Computed values

1. MoNi8 (space group I4/mmm), (100) surface, 7.4 Å film: r2SCAN density of states within about 0.2 eV of the Fermi level 0.939 states/eV per atom, spin polarisation near the Fermi level -56.74 %, largest spin moment on one atom 0.873 μB
2. VCoAs (space group Pnma): PBEsol density of states within about 0.4 eV of the Fermi level 0.913 states/eV per atom, spin polarisation near the Fermi level 20.52 %, largest spin moment on one atom 0.606 μB
3. Ta$_{2}$Al (space group I4/mcm), (1 0 1)-oriented surface, 17.8 Å slab: r2SCAN work function 4.17 eV
4. CdAs2 (space group P41212), (001) surface, 15.4 Å film: HSE06 surface energy 0.31 J/m2
5. V (space group Im-3m), Ni substituting for V, 1 in 32: r2SCAN lattice constant a 2.974 Å, mean distance from the doped site to its 8 nearest neighbours 2.585 Å, change in volume per atom -0.896 %
6. IrNi$_{5}$ (space group Amm2): PBEsol+DMFT largest lasting moment of a d shell in the paramagnet 0.419 μB, largest instantaneous moment of a d shell 1.060 μB, mass enhancement of the quasiparticles 1.991
7. HfAuIn (space group I4/mmm), (1 1 0)-oriented surface, 4.8 Å slab: PBEsol surface energy 1.26 J/m2
8. Au (space group Fm$\bar{3}$m), W$_{Au}$ center, sublattice concentration 1/27: HSE06 substitution energy 3.16 eV
9. Al5B2N7 (space group R3m), C substituting for N (site 5 of 7), 3.57% C: PBE0 computed widest gap near the Fermi level 2.449 eV, computed gap between filled and empty levels 0.000 eV, net spin moment of the cell 1 μB, largest spin moment on one atom 0.316 μB
10. AgGaTe2 (space group I-42d), W substituting for Ag, 1 in 8: r²SCAN+rVV10 substitution energy 4.22 eV
11. Ti$_{3}$W$_{4}$ (space group Fmm2), (1 0 0)-oriented surface, 7.9 Å slab: PBEsol work function 3.90 eV
12. modified spinel Zn$_{2}$SiO$_{4}$, Ga$_{Zn}$ center (site 2 of 3), sublattice concentration 1/8: r2SCAN computed widest gap near the Fermi level 2.634 eV, computed gap between filled and empty levels 0.000 eV; vs measured: undoped Zn2SiO4 (willemite, R-3): band gap 5.4 eV